{"compound": "LaAg2Al2", "space_group": "I4/mmm", "system": "+1.5% biaxial strain in the (110) plane, other dimensions held", "method": "SCAN+rVV10", "density of states within about 0.2 eV of the Fermi energy [states/eV per atom]": 0.591, "E_strain [meV atom⁻¹]": 5.339, "⟨σ_∥⟩ (tension positive) [GPa]": 2.625}
{"compound": "Ti2Se", "space_group": "P63/mmc, no. 194", "method": "PBEsol", "density of states within about 0.2 eV of the Fermi energy [states/eV per atom]": 0.601}